Calculated properties

PBEsol run on HfZrNbN₃ [Imm2] finished: density of states within about 0.2 eV of the Fermi level = 0.320 states/eV per atom
r2SCAN run on Ru₂Co₃Si₅(110) [P4/mmm], 6.1 Å film (remark: doubtful) finished: density of states within about 0.2 eV of the Fermi level = 0.410 states/eV per atom
LDA run on orthorhombic NiGe(100), 10.7 Å film finished: density of states within about 0.2 eV of the Fermi level = 0.443 states/eV per atom
PBEsol run on TaW2N3 [P-62c], (10-10) surface, 8.7 Å film finished: density of states within about 0.2 eV of the Fermi level = 0.519 states/eV per atom